Calculated properties

tetragonal Pd2 Sr1 Zn2(114) (#139) by r2SCAN -> work function 3.55 eV
orthorhombic Al2 Ba1 Cu3(201) (#65) by r2SCAN -> work function 2.96 eV
Sc2ZrCo (Cmcm), (001) surface, no spin by r2SCAN -> work function 3.21 eV
hexagonal Al3 Hf4(20-21) (#191) by r2SCAN -> work function 3.68 eV
orthorhombic Pd4 Si1 Zn1(110) (#62) by RPBE -> work function 4.39 eV
orthorhombic P3 V4(001) (#63) by r2SCAN -> work function 4.73 eV
orthorhombic B1 Ni1 V1(010) (#63), no spin by r2SCAN -> work function 4.87 eV
ScPdGa (Pnma), (210) surface by r2SCAN -> work function 3.82 eV
tetragonal Fe3 Ga1 Ni4(100) (#139) by r2SCAN -> work function 4.31 eV
FeB-type hafnium monoboride(001) by r2SCAN -> work function 3.37 eV
Sc6Zr2N (C2/c), (241) surface by r2SCAN -> work function 3.43 eV
LaNi4Si (Cmmm), (131) surface, no spin by LDA -> work function 4.04 eV
cubic Ta1 Zn3(110) (#221) by PBEsol -> work function 4.26 eV
triclinic Ni3 Pt2(20-1) (#2) by r2SCAN -> work function 5.09 eV
cubic Ga1 La12 Ni6(111) (#204), no spin by r2SCAN -> work function 2.87 eV
orthorhombic Ta6 Ti1 W5(101) (#71) by r²SCAN+rVV10 -> work function 4.10 eV
orthorhombic Ca3 Ga2 Zn3(041) (#63) by r2SCAN -> work function 2.87 eV
Pd7Au4Hg (P-1), (120) surface by RPBE -> work function 4.98 eV
hexagonal Al3 Ir1 Ti2(10-10) (#194) by r2SCAN -> work function 4.00 eV
Th2ScGa2 (P4/mbm), (201) surface by r2SCAN -> work function 3.56 eV
orthorhombic La3 Mg4 Rh4(011) (#71) by r2SCAN -> work function 2.86 eV
orthorhombic Nb1 Rh3 Ta2(100) (#51) by r2SCAN -> work function 4.47 eV
cubic Co1 Ta3(321) (#223) by r2SCAN -> work function 3.88 eV
rhombohedral Al1 Ca1 Cu2(01-12) (#166) by r2SCAN -> work function 3.33 eV
orthorhombic NiGe<sub>2</sub> (nickel digermanide) (#64), (101) slab, no spin by RPBE -> work function 4.44 eV
orthorhombic Ge1 Pr1 Si1(103) (#74) by r2SCAN -> work function 4.16 eV
orthorhombic N4 Nb2 Sm1(111) (#63) by r2SCAN -> work function 3.58 eV
monoclinic Co2 Lu2 N1 P2(111) (#12) by r2SCAN -> work function 4.22 eV
orthorhombic Ca6 Pt5(011) (#71) by r2SCAN -> work function 2.65 eV
cubic Bi1 Th1(221) (#221) by r²SCAN+rVV10 -> work function 3.56 eV
LaNi2SbAs (P4/nmm), (201) surface, no spin by r2SCAN -> work function 3.47 eV
hexagonal Co1 Sn1(0001) (#191), no spin by PBEsol -> work function 4.56 eV